| Crystal | Symmetry | Functional | Formation energy [eV per atom] |
|---|---|---|---|
| LaAlGe | P42mc | DFT (r2SCAN) | -0.79 |
| KCuZnF6 | F-43m | hybrid DFT (HSE06) | -2.17 |
| OsSbSe | No. 14 | DFT (r2SCAN) | -0.24 |
| TiOSe | No. 129 | r²SCAN+rVV10 | -2.20 |
| Ba2LaRuO6 | No. 12 | DFT (r2SCAN) | -2.65 |
| HfSnO4 | No. 30 | hybrid DFT (HSE06) | -2.63 |
| BaCr3O6 | No. 12 | DFT (r2SCAN) | -2.55 |
| ordered Mg0.75Cd0.25S | No. 6 | HSEsol | -1.37 |
| KMgPO4 | No. 82 | DFT (r2SCAN) | -2.68 |
| Cd2ThSe4 | No. 66 | r²SCAN+rVV10 | -1.20 |
| KBS2 | R-3c | DFT (r2SCAN) | -1.02 |
| Y3Pt | No. 62 | DFT (r2SCAN) | -0.76 |
| Bi4SnTe4 | No. 164 | hybrid DFT (HSE06) | -0.20 |
| K7Mn2O6Br3 | No. 8 | DFT (r2SCAN) | -1.92 |
| BiZnO2Cl | P4mm | r²SCAN+rVV10 | -1.52 |
| Be4SeF6 | F-43m | DFT (r2SCAN) | -2.94 |